DFT results

| formula | space group | method | remark | result |
|---|---|---|---|---|
| Ag(111) in contact with NaF(001) (rock salt type) | - | r2SCAN+rVV10 | this method failed a lab check: a work of adhesion's change between two substrates | work of separation 0.360 J/m²; work of adhesion (at most twice the metal's surface energy) 0.356 J/m²; contact angle 135 degrees |
| TiO2(101) [I41/amd]/rhombohedral MgB9N(10-11) heterojunction | - | r2SCAN+rVV10 with HSE06 band edges | - | valence offset (film less substrate) -2.06 eV; conduction offset (film less substrate) -0.818 eV |
| hexagonal CuScO2(11-20) on a cubic SrTiO3(100) substrate | - | r2SCAN+rVV10 | - | work of separation 1.59 J/m²; shortest distance across 2.06 Å; interface dipole 1.45 eV |
| 1L-BN/1L-ZrS3 | - | HSE06 with r2SCAN's spin-orbit shift | - | computed lower sheet's gap 2.01 eV; computed upper sheet's gap 5.65 eV |
| F-43m GaP(110) on P212121 Rb2S5(001) | - | r2SCAN+rVV10 with HSE06 band edges | - | valence offset (film less substrate) 0.722 eV; conduction offset (film less substrate) 0.178 eV |
| rhombohedral IrF3(01-12)/monoclinic BiVO4(010) heterojunction | - | r2SCAN+rVV10 with HSE06 band edges | - | valence offset (film less substrate) 1.31 eV; conduction offset (film less substrate) 1.40 eV |
| orthorhombic PdS2(001) on a monoclinic As2Te3(001) substrate | - | r2SCAN+rVV10 | - | work of separation 0.351 J/m²; shortest distance across 3.04 Å; interface dipole 0.0700 eV |
| orthorhombic InS(100) on a rhombohedral RbTmO2(10-14) substrate, lattice match 2 | - | r2SCAN+rVV10 | - | work of separation 0.211 J/m²; shortest distance across 3.21 Å; interface dipole 1.61 eV |
| Fm-3m Pd(110) on P63/mmc InGaO3(11-20), fit 2 | - | r2SCAN+rVV10 | - | shortest distance across 2.13 Å; interface dipole 0.252 eV |
| 1L-AlOCl/1L-CdPSe3 | - | r2SCAN+rVV10 | - | binding energy 10.8 meV/Å²; spacing 3.49 Å; interface dipole -0.0706 eV |
| I4/mmm XeF2(101) on F-43m GaN(100), fit 2 | - | r2SCAN+rVV10 | - | work of separation 1.85 J/m²; shortest distance across 1.73 Å; interface dipole 1.55 eV |
| B27-TiB(001) on a fcc Cu(110) substrate, lattice match 3 | - | r2SCAN+rVV10 | - | work of separation 3.62 J/m²; shortest distance across 2.01 Å; contact potential -0.880 eV |
| BL FeTe | - | r2SCAN+rVV10 | - | normal stiffness 39.7 GPa/nm; shear stiffness 27.6 GPa/nm; gap between the layers' outermost nuclei 3.18 Å |
| fluorite CaF2(111) on a cubic ZnSe(111)A substrate, lattice match 2 | - | r2SCAN+rVV10 | - | work of separation 0.737 J/m²; shortest distance across 2.11 Å; interface dipole -0.864 eV |
| P-3m1 MgAl2C2(0001) on Fd-3m Ge(111) | - | r2SCAN+rVV10 with HSE06 band edges | - | valence offset (film less substrate) -1.16 eV; conduction offset (film less substrate) 0.698 eV |
| fcc Pd(100) on a trigonal La2O2S(01-11) substrate | - | r2SCAN+rVV10 | this method failed a lab check: work of separation | work of separation 1.52 J/m² |
| rhombohedral Y2C(0001) on a rhombohedral KTbS2(0001) substrate, lattice match 2 | - | r2SCAN+rVV10 | - | shortest distance across 4.31 Å; interface dipole 2.02 eV |
| hexagonal CdS(10-10)/TiO2(110) [P42/mnm] heterojunction | - | r2SCAN+rVV10 with HSE06 band edges | - | valence offset (film less substrate) 1.40 eV; conduction offset (film less substrate) 0.217 eV |
| cubic RuAl(110) on a B27-TiB(001) substrate, lattice match 3 | - | r2SCAN+rVV10 | - | work of separation 4.58 J/m²; shortest distance across 1.98 Å; contact potential 1.26 eV |
| rock-salt KF(100)/rock-salt MgO(100) heterojunction | - | r2SCAN+rVV10 with HSE06 band edges | - | valence offset (film less substrate) -2.85 eV; conduction offset (film less substrate) -1.14 eV |
| tetragonal AlInAs2(100) [zincblende (110)]/orthorhombic MgTi2O5(001) heterojunction | - | r2SCAN+rVV10 with HSE06 band edges | - | valence offset (film less substrate) 3.90 eV; conduction offset (film less substrate) 0.849 eV |
| Al(001) on Al2O3(100) (β-gallia structure) | - | r2SCAN+rVV10 | - | spacing 3.53 Å |
| W(110) in contact with ZnO(10−10) (wurtzite type) | - | r2SCAN+rVV10 | - | spacing 1.98 Å |
| wurtz-stannite Cu2MgSiS4(010) on a tetragonal ZrO2(101) substrate | - | r2SCAN+rVV10 | - | work of separation 0.864 J/m²; shortest distance across 2.04 Å; interface dipole 0.949 eV |
| hexagonal MoS2(0001)/rhombohedral Al4C3(0001) heterojunction | - | r2SCAN+rVV10 with HSE06 band edges | - | valence offset (film less substrate) -0.255 eV; conduction offset (film less substrate) -0.952 eV |
| tetragonal CoPt(001) on a B2 HoMg(100) substrate | - | r2SCAN+rVV10 | - | work of separation 4.58 J/m²; shortest distance across 2.82 Å; contact potential 2.22 eV |
| cubic ScAl3(110) on a hexagonal YGa2(10-11) substrate, lattice match 2 | - | r2SCAN+rVV10 | - | work of separation 2.13 J/m²; shortest distance across 2.56 Å; contact potential -0.688 eV |
| P63mc GaN(10-10) on I41/a CaMoO4(101) | - | r2SCAN+rVV10 | - | work of separation 1.00 J/m²; shortest distance across 1.94 Å; interface dipole 1.62 eV |
| tetragonal AlLa2Sb4 | P-4m2 | r2SCAN+rVV10 | - | work of adhesion to Mg(0001) by r2SCAN+rVV10 1.03 J/m²; wetting ratio with Mg(0001) by r2SCAN+rVV10 0.724 |
| P21/m Zn3Mo2O9(001) on R3m InSe(0001) | - | r2SCAN+rVV10 with HSE06 band edges | - | valence offset (film less substrate) -1.46 eV; conduction offset (film less substrate) 1.82 eV |
| hexagonal WN(10-10) on a rhombohedral CdCN2(01-12) substrate | - | r2SCAN+rVV10 with HSE06 band edges | this method failed a lab check: a barrier's change between two metals on one substrate | electron barrier 2.15 eV; hole barrier 1.45 eV |
| In0.375Al0.1875Ga0.4375As/In0.75Al0.25As0.25P0.75 on InP(001) | - | HSE06+SOC | - | electron barrier from the first layer into the second 0.257 eV; hole barrier from the first layer into the second 0.370 eV; computed first layer's gap 0.926 eV; computed second layer's gap 1.55 eV |